Computed values

RPBE//rev-vdW-DF2 predicts that the surface reaction CH$_3$CH$_2$I* → CH$_3$CHI* + H* over Rh(111) in the presence of 1.9 adsorbed acac groups per nm² (1.57 nm² cell, acac: acetylacetonate) (remark: the clean surface's cell may differ in width; the clean surface's value is doubtful) has a ΔΔE_TS (covered − clean, each vs. gas phase) of 0.95 eV.

rev-vdW-DF2 predicts that the surface reaction Ru(acac)2(CO)$_2$* -> Ru(acac)(CO)$_2$* + acac* on the (10$\bar{1}$5) surface of Ru precovered with 5.9 NH per nm² (1.69 nm² cell, acac: acetylacetonate) (remark: this method missed its lab check on clean surfaces' barriers; the layer rearranges into a higher form than its reference, and a lower one may exist; the search may have missed a lower arrangement of the layer; the clean surface was searched harder than the layer; DFT didn't follow the whole path; the clean surface's value is doubtful; it binds differently on the clean surface) has a ΔΔE_TS (covered − clean, each vs. gas phase) of 2.80 eV.

optB88-vdW//rev-vdW-DF2 gives the reaction AlH(CH3)2* → AlH(CH3)* + CH3* on Al/Sc-terminated Al3Sc(111) precovered with 2.5 (MeCp) per nm² (simulation cell of 2.03 nm² in the surface plane) (remark: the same calculation in rev-vdW-DF2 missed its lab check on clean surfaces' barriers; the surface itself rearranges; may include a further rebuilding of the surface; the clean surface's cell may differ in width) a ΔΔE_TS (covered − clean, each vs. gas phase) of 0.45 eV.

r²SCAN+rVV10//rev-vdW-DF2 gives the reaction SiCl$_3$* → SiCl$_2$* + Cl* on Ni-terminated δ-Ni$_2$Si(100) (axes b < a < c) precovered with 13.4 Si per nm² (simulation cell of 1.05 nm² in the surface plane) (remark: the same calculation in rev-vdW-DF2 missed its lab check on clean surfaces' barriers; the barrier may be too high, as the path starts above the reactants' lowest state; the saddle has no imaginary mode on a rigid slab; the surface itself rearranges) a ΔΔE_TS (covered − clean, each vs. gas phase) of 0.99 eV.

optB88-vdW//rev-vdW-DF2 predicts that the reaction HI* → H* + I* on Mo(110) precovered with 2.3 acac per nm² (1.75 nm² cell, acac: acetylacetonate) (remark: the same calculation in rev-vdW-DF2 missed its lab check on clean surfaces' barriers; the layer has a lower arrangement that the search missed; the clean surface was searched harder than the layer; the saddle is mainly another motion than the bond's breaking; the clean surface's cell may differ in width; the clean surface's value is doubtful) has a ΔΔE_TS (covered − clean, each vs. gas phase) of 0.94 eV.

optB88-vdW//rev-vdW-DF2 gives the reaction Si3H8* → SiH3SiHSiH3* + H* on Co/Si-terminated CoSi(100) precovered with 4.3 PF3 per nm² (1.17 nm² cell) (remark: the same calculation in rev-vdW-DF2 missed its lab check on clean surfaces' barriers; the clean surface's value is doubtful; further bonds break past the saddle) a ΔΔE_TS (covered − clean, each vs. gas phase) of 3.02 eV.

r²SCAN+rVV10//rev-vdW-DF2 gives the reaction CH3OH* → CH3* + OH* on Ir(111) precovered with 2.5 Me-amd per nm² (1.61 nm² cell, Me-amd: N,N'-dimethylacetamidinate) (remark: the same calculation in rev-vdW-DF2 missed its lab check on clean surfaces' barriers; a lower path, on which other bonds change too, may exist; it binds differently on the clean surface; the clean surface's cell may differ in width) a ΔΔE_TS (covered − clean, each vs. gas phase) of -0.05 eV.

r²SCAN+rVV10//rev-vdW-DF2 gives the reaction Ti(N(CH3)2)2Cl2* → Ti(N(CH3)2)2Cl* + Cl* on Si-terminated C54-TiSi2(111) precovered with 3.7 N(CH3)2 per nm² (simulation cell of 1.36 nm² in the surface plane) (remark: the same calculation in rev-vdW-DF2 missed its lab check on clean surfaces' barriers; the saddle has no imaginary mode on a rigid slab; the surface itself rearranges; the layer rearranges into a higher form than its reference, and a lower one may exist; it binds differently on the clean surface) a ΔΔE_TS (covered − clean, each vs. gas phase) of 2.23 eV.